Simulation summary

Crystal	Symmetry	Case	Functional	Remark	Result
Ga4AlP3Sb2	Cm, no. 8	neutral P antisite on the Ga site (site 2 of 4), 30-atom cell	HSE06 hybrid DFT	-	calculated widest gap near the Fermi level 0.877 eV; calculated gap between filled and empty levels 0.877 eV
VMo2S4	P-1	Ti substituting for V, 1 in 4	GGA-PBEsol	doubtful: the cells may differ in a second way, such as a distortion that only some of them made, so their differences needn't come from the stated change	density of states within about 0.4 eV of the Fermi level 0.535 states/eV per atom
MgY8S4(101) surface	I4/m, no. 87	3.7 Å film	DFT-LDA	-	calculated band gap 0.00 eV
Hf3Co4Ge2Si2	Immm, no. 71	neutral vacancy on the Ge sublattice, 33-atom cell, from the pure elements	HSE06 hybrid DFT	doubtful: it includes the strain energy of another functional's geometry	formation energy 3.17 eV
Sc2Rh4Pt2B	I4/mmm, no. 139	-	r2SCAN meta-GGA	-	lattice constant a 5.696 Å; lattice constant c 7.957 Å
MgZn3S2Te2	Pm, no. 6	-	r2SCAN meta-GGA	-	bulk modulus 55 GPa
BaHgAsF	P4/nmm	(100) surface, 6.7 Å film	HSE06 hybrid DFT	-	electron affinity 3.06 eV
Cu5Si2S7	C2, no. 5	neutral S interstitial, 28-atom cell	DFT-LDA	-	density of states within about 0.4 eV of the Fermi level 0.368 states/eV per atom